Calculated properties

crystal, case, method, remark, "enthalpy of the activated complex at 298 K relative to the separated-reactant asymptote (triplet route, elementary step 2 of 2) [kJ mol⁻¹]"
gas-phase reaction CoCp(CO)2 + Si(OCH3)(OSiH3)3 → Co(CH3O)(CO)2 + Si(OSiH3)3(cyclo[CHCHCHCHCH]), second reactant: a molecular model of a methoxy group; surface modeled: silica, ωB97M-V//ωB97X-D3(BJ), not checked against measurements; a lower saddle may exist, 138.5